According to r²SCAN ΔSCF on r²SCAN+rVV10 geometries, a surface Ti atom (bonded to 5 N, and to Cl of the adsorbate; 0.1 Å below the adsorbate-free surface's top heavy atom; one of 2 alike) beside reacted SiH2Cl2 (split into ClH2Si (on Ti) and Cl (on Ti)) on bare TiN(100) (coverage 0.86 per nm²) (remark: its lab check passed, but had no case like this; other products may be lower) has a ΔEB(Ti 2p3/2) relative to the substrate line of 0.24 eV, a Ti 2p3/2 CLS in the initial-state approximation, relative to the substrate peak of 0.35 eV and a final-state contribution to the Ti 2p3/2 core-level shift relative to the substrate peak of -0.11 eV.
At the RPBE ΔSCF on r²SCAN+rVV10 geometries level, a surface Ti atom (bonded to 5 Si, and to Cl of the adsorbate; 0.1 Å above the adsorbate-free surface's top heavy atom) beside adsorbed atomic Cl on bare C54-TiSi2(001) (coverage 0.64 per nm²) (remark: its lab check passed, but had no case like this; the thin slab distorts; the surface is metastable, as it has a lower form; includes a rearrangement of the slab; a bond of the surface opens) shows a ΔEB(Ti 2p3/2) relative to the substrate line of 0.72 eV.